Calculated properties

According to DFT (LDA), PbGaSnH (space group P3m1) has a mean carrier speed at the Fermi energy of 5.843 10⁵ m/s. According to WC, hcp scandium (space group P6₃/mmc) has a DOS within ~0.2 eV of E_F of 1.915 states/eV per atom and a mean carrier speed at the Fermi energy of 2.478 10⁵ m/s. At the DFT (PBE) level, ordered Ga₀.₅Al₀.₅N (space group P3m1) (lattice fixed to that of InAlN₂) shows a hole eff. mass (directional harmonic avg.) of 0.468 mₑ. According to DFT (PBE), SrWS₄ (space group I4₁/a) has an average electron effective mass of 0.87 mₑ.